DFT results

formula & symmetry & system & theory & bulk modulus B [GPa] \\
\hline
orthorhombic Nb2 Si6 Ta1 & I2$_{1}$2$_{1}$2$_{1}$ & ordered, space group I212121, 67% unlike pairs & PET-MAD-S 1.6 (machine-learned potential) & 163 \\